Calculated properties

1. dissociation of adsorbed CHCCHC into 2 adsorbed CHC on Ru(0001) at an O precoverage of 3.9 nm⁻², 1.02 nm² cell: optB88-vdW//rev-vdW-DF2 (remark: not checked against measurements) reaction energy relative to isolated adsorbed species, without coadsorbate interactions 0.57 eV
2. HCO* → CO* + H* on Mo(321): optB88-vdW//rev-vdW-DF2 (remark: not checked against measurements) reaction energy relative to isolated adsorbed species, without coadsorbate interactions -0.40 eV